Computed values

## a-InGaO (In:Ga = 3:1), O atom (of a hydroxyl; neighbours Ga at 1.99 Å (which has 6 O), In at 2.13 Å (4 O); H at 0.987 Å; 0.99 Å from the defect) at interstitial H (charge -1; as a hydroxyl; nearest metals Ga at 2.7 Å, Ga at 2.7 Å, In at 2.8 Å, In at 2.8 Å and Ga at 3.2 Å)
LAK on r2SCAN geometries results
remark: such values missed their lab check; a learned potential made the glass; metals trap two of the electrons, and in HSE06 such forms are almost never as stable as charge +1; includes a lasting rearrangement of the glass
C_Q(¹⁷O): 5.16 MHz
EFG tensor asymmetry: 0.66

## Si<sub>40</sub>C<sub>44</sub>H<sub>60</sub> model of a-SiC:H at 42 at% H, reaction Si-C + H2S → Si-SH + H-C of one molecule with one Si-C bond, single typical site, bond length 1.9 Å, first shell of target Si: 4 C, of leaving C: 2 H and 2 Si, angles to the bond at C: 106°, 108°, 109°
rev-vdW-DF2 on r2SCAN+rVV10 geometries results
remark: barely checked against measurements; the glass is a bond-switching model; other bonds change too; probably about 0.2 eV too low, to judge by coupled cluster on molecules; the highest of 2 saddles
relative TS energy ΔE<sub>TS</sub> (w.r.t. the gas-phase reactant and guest-free glass): 3.34 eV
activation energy E<sub>a</sub> from the lowest-energy pre-reaction state at the bond: 2.80 eV

## gas-phase dissociative ionization e⁻ + PMe2(tBu) → PMe2 + tBu⁺ + 2 e⁻
B2GP-PLYP-D3(BJ)//ωB97X-D3(BJ) results
remark: not checked against measurements
thermochemical threshold at 0 K: 9.45 eV

## N on Si's site near the interface of nitrided SiO2 on Si(001), 7.6 Å into the Si from interface 1
HISS results
remark: one site in one model; the same calculation in HSE06 missed its lab check
thermodynamic transition level ε(+1/0) relative to the Si valence band maximum: 0.45 eV
thermodynamic transition level ε(0/-1) relative to the Si valence band maximum: 1.22 eV

## an isolated pair of neutral La and Re atoms, lowest electronic state found, relative to the separate atoms
scalar-relativistic PBE0 results
remark: not checked against measurements; lacks spin-orbit coupling, which matters here
pair potential V(r) at r = 1.1 Å: 192.5 eV
pair potential V(r) at r = 1.2 Å: 118.6 eV
pair potential V(r) at r = 1.3 Å: 72.38 eV
pair potential V(r) at r = 1.4 Å: 43.25 eV
pair potential V(r) at r = 1.5 Å: 24.81 eV
pair potential V(r) at r = 1.6 Å: 13.22 eV

## gaseous WH2Cl4, name: tetrachlorodihydridotungsten
binary-encounter-Bethe (BEB) theory on G0W0 levels//ωB97X-D3(BJ) results
remark: not checked against measurements
maximum of the total ionization cross section σ<sub>ion</sub>(E) for electron collisions: 19.5 Å²
electron energy at the peak of the ionisation cross section: 68 eV

## bare RuAl(110) surface, C atom (bonded to H and 2 C, and to 2 Ru of the surface) of intact adsorbed CoCp2, surface coverage 1.00 nm⁻²
RPBE ΔSCF on r2SCAN+rVV10 geometries results
remark: its lab check passed, but had no case like this; partly dissociated, with a bond stretched by over 18%; may be in another magnetic state; at best metastable, as a reacted form is lower
C 1s core-level binding energy relative to E<sub>F</sub> (calibrated against one experimental peak): 284.78 eV

## bond-breaking step that turns adsorbed SiClI<sub>2</sub> into adsorbed SiClI plus iodine adatom on Co/Si-terminated CoSi<sub>2</sub>(110)
rev-vdW-DF2 results
remark: the saddle has no imaginary mode on a rigid slab
length of the breaking Si-I bond in the transition state: 3.32 Å
Q<sub>ads</sub>^TS (Bader, net): -0.11 e
ZPVE correction to the forward barrier height: 0.00 eV

## amorphous Al2O3 with 7.2 OH per nm², surface O atom (bonded to Al, and to W of the adsorbate; 0.5 Å below the adsorbate-free surface's top heavy atom) beside the adsorbed product of the step O-H* + WF6 → O-WF5* + HF, coverage 0.90 per nm²
HSE06 ΔSCF on r2SCAN+rVV10 geometries results
remark: its lab check passed, but had no case like this; one small patch, and a learned potential made the glass; the surface is metastable, as it has a lower form; the product may have lower forms
E<sub>B</sub>(O 1s) (adsorbate-free surface E<sub>vac</sub> = 0, calibrated to one experimental line): 537.16 eV
O 1s binding energy shift relative to the substrate peak: 1.17 eV

## MoC (P-6m2), Cd on C's site
RPBE on r2SCAN geometries results
remark: not checked against measurements
defect formation energy of dissolved Cd, carbon chemical potential from diamond, Cd from its bulk: 9.51 eV

## interstitial O atom in the vicinity of the a-Al<sub>2</sub>O<sub>3</sub>/a-InGaZnO<sub>4</sub> interface, 1.5 Å into the amorphous InGaZnO4 from interface 2, bonded to 1 In + 2 O at charge +2, bonded to 1 Al + 1 Ga + 1 In + 1 Zn at charge -2
TASK results
remark: one site in one model; a metastable level in HSE06; the glass itself may hold the carrier; its depth differs with its charge; the same calculation in HSE06 missed its lab check
thermodynamic transition level ε(0/-1) relative to the valence band maximum of amorphous InGaZnO<sub>4</sub>: 0.71 eV

## zinc-blende SiGe, silicon vacancy defect next to boron replacing germanium (Vac<sub>Si</sub>–B<sub>Ge</sub>), ordered-alloy cell, N↑ − N↓ equivalent to 0 μB with defect charge +1 and 1 μB with defect charge 0
DFT (r2SCAN) results
remark: one charge would lose its carrier to a band; depends on the cell's size; from an extrapolated curve; such values missed their lab check
Franck–Condon energy E<sub>FC</sub> in final charge state 0, from the ground-state geometry of initial charge state +1: 0.07 eV
mean number of phonons emitted (Huang–Rhys factor) on relaxing in charge state 0 from the charge +1 geometry: 7.2

## the gas-phase dissociative electron attachment e⁻ + Y(allyl)3 → Y(allyl)2⁻ + allyl
r2SCAN-D4//ωB97X-D3(BJ) results
remark: not checked against measurements; a ground state's spin is unsure
thermochemical threshold at 0 K: 2.37 eV

## cyclopentadiene dehydrogenation (CpH* → (Cp)* + H*) on Ir(100)
harmonic transition-state theory on optB88-vdW//rev-vdW-DF2 results
remark: the same calculation in rev-vdW-DF2 missed its lab check on barriers
log10 of the forward rate constant in s⁻¹ at 200 °C: 10.4
log10 of the forward rate constant in s⁻¹ at 300 °C: 11.0
log10 of the forward rate constant in s⁻¹ at 400 °C: 11.4
log10 of the reverse rate coefficient in s⁻¹ per surface site at 300 °C, for unit coverages of the reacting species: 3.6
log10 of the fraction of gas-phase collisions with the surface that lead to reaction at 300 °C: 0.0

## ScCl<sub>3</sub> + HBr → ScBrCl<sub>2</sub> + HCl (gas-phase protonolysis)
ωB97X-D3(BJ) results
newly formed Sc–Br bond distance in product 1: 2.42 Å
Mayer bond order between the newly bonded Sc and Br atoms in the first product: 1.09
Hirshfeld charge of Sc in the first product: 0.66 e
r_H–Cl (new bond in product 2): 1.28 Å
Mayer bond order of the new H-Cl bond in the second product: 0.99

## Mo<sub>2</sub>C (#60), ζ-Fe<sub>2</sub>N-type (a < c < b), shear on the (010) plane in the [001] direction, all other stress components relaxed
DFT (r2SCAN) results
remark: not checked against measurements; in r2SCAN an instability sets in before the peak
shear strain (engineering) at peak stress: 21 %